First-principles data

At the HSE06+D3 level, a two-dimensional crystal of monoclinic Hf2PtSe3Te3 (Cm) (1-layer) (remark: doubtful: the cells may differ in a second way, such as a distortion that only some of them made, so their differences needn't come from the stated change) shows an IP of 5.15 eV.
At the r2SCAN+rVV10 level, the (100) surface of tetragonal Ti4Mo (I4/m) (7.2-Å-thick slab) shows a N(E) within ~0.2 eV of EF of 1.361 states/eV per atom.
At the PBEsol level, a Te substitutional on I (site 2 of 2) in rhombohedral K2ScTlI6 (R3) (site fraction 1/24) shows a ΔE_sub of 2.17 eV.
At the BLYP level, Ti substituting for Nb (site 1 of 6) in Nb4AsP3 (Pmm2) (1 in 16) (remark: doubtful: it includes the strain energy of another functional's geometry) shows a ΔE_sub of -0.22 eV.
According to r2SCAN, an Au substitutional on Pt in monoclinic Nb2PtSi2 (C2/m) (site fraction 1/6) has a N(E) within ~0.4 eV of EF of 0.405 states/eV per atom.
According to r2SCAN, the (100) surface of tetragonal CoPtNi2 (I-4m2) (9.0-Å-thick slab) has a magnetization M of 1.03 Bohr magnetons per atom.
According to GAM, a neutral Bi vacancy in Pt2BiSe3 (R-3m) (48-atom cell, from the pure elements) (remark: doubtful: it includes the strain energy of another functional's geometry) has a formation energy of -1.05 eV.
At the r2SCAN-L level, a neutral Si vacancy in Mg2RhSi (P63/mmc) (32-atom cell, from the pure elements) (remark: doubtful: it includes the strain energy of another functional's geometry) shows a formation energy of 2.33 eV.